Computed values

With r²SCAN, we obtain for Ta$_3$In (P4/mmm) a volume per atom of 18.7 A^3/atom.

Calculations on the (1 1 0) surface of Ca$_2$LaY (P4mm) (film 5.3 angstroms in thickness) with GGA-PBEsol yield a WF of 2.86 eV.

With HISS+SOC, we obtain for the (1 0 0) surface of La$_4$RuIr (Cmmm) (film 14.1 angstroms in thickness) a WF of 2.63 eV.

With DFT-LDA, we obtain for the (11$\bar{2}$0) surface of InSnSb (R3m) (film 6.3 angstroms in thickness) (remark: doubtful) a WF of 4.27 eV.